First-principles data

Formula, Symmetry, Functional, DMC atomization energy per atom [eV per atom]
C5H4, Cm, diffusion Monte Carlo on cohesion (with LDA's fixed nodes), 5.40
SiTe4, P-4, diffusion Monte Carlo on cohesion (with LDA's fixed nodes), 2.79
Li4CaSeI4, P3m1, diffusion Monte Carlo on cohesion (with LDA's fixed nodes), 3.18
BaMg2Sb2, P-3m1, diffusion Monte Carlo on cohesion (with LDA's fixed nodes), 3.00